First-principles data

r²SCAN+SOC gives Ga3InN3As (P3m1) a formation enthalpy of -0.35 eV/atom.

PBEsol+D3(BJ) gives In5P3S3 (Pmm2) (remark: doubtful: it includes the strain energy of another functional's geometry) a formation enthalpy of -0.34 eV/atom.

DFT (LDA) predicts that Hf2WRu (P4/mmm) has a formation enthalpy of -0.34 eV/atom.

DFT-r2SCAN predicts that LaBiTiAlO6 (R3) has a formation enthalpy of -2.88 eV/atom.